Computed values

Cs2CdHgBr6 [Fm-3m]; PBEsol; atomic volume 34 Å3/atom